Calculated properties

* gaseous NiI, name: nickel monoiodide: binary-encounter-Bethe (BEB) theory on Hartree-Fock orbitals with an ωB97M-V threshold (remark: not checked against measurements; its ionization threshold is unsure) total cross section for ionization by electron impact at 200 eV 6.83 Å², total cross section for ionization by electron impact at 500 eV 4.21 Å², total cross section for ionization by electron impact at 1000 eV 2.64 Å²
* gaseous Ge(OH)4, name: tetrahydroxygermane: binary-encounter-Bethe (BEB) theory on G0W0 levels//ωB97X-D3(BJ) (remark: not checked against measurements) total cross section for ionization by electron impact at 200 eV 9.02 Å², total cross section for ionization by electron impact at 500 eV 5.59 Å², total cross section for ionization by electron impact at 1000 eV 3.46 Å²
* gaseous WF6(NHMe2), name: (dimethylamine)hexafluorotungsten: binary-encounter-Bethe (BEB) theory on G0W0 levels//ωB97X-D3(BJ) (remark: not checked against measurements) total cross section for ionization by electron impact at 200 eV 17.0 Å², total cross section for ionization by electron impact at 500 eV 10.9 Å², total cross section for ionization by electron impact at 1000 eV 6.87 Å²
* gaseous NbF5(OH2), name: aquapentafluoroniobium: binary-encounter-Bethe (BEB) theory on G0W0 levels//ωB97X-D3(BJ) (remark: not checked against measurements) total cross section for ionization by electron impact at 200 eV 11.1 Å², total cross section for ionization by electron impact at 500 eV 7.37 Å², total cross section for ionization by electron impact at 1000 eV 4.69 Å²
* gaseous B(CF3)3, name: tris(trifluoromethyl)borane: binary-encounter-Bethe (BEB) theory on G0W0 levels//ωB97X-D3(BJ) (remark: not checked against measurements) total cross section for ionization by electron impact at 200 eV 14.8 Å², total cross section for ionization by electron impact at 500 eV 9.92 Å², total cross section for ionization by electron impact at 1000 eV 6.36 Å²
* gaseous SnF4(NCMe), name: (acetonitrile)tetrafluorotin: binary-encounter-Bethe (BEB) theory on G0W0 levels//ωB97X-D3(BJ) (remark: not checked against measurements) total cross section for ionization by electron impact at 200 eV 11.9 Å², total cross section for ionization by electron impact at 500 eV 7.61 Å², total cross section for ionization by electron impact at 1000 eV 4.77 Å²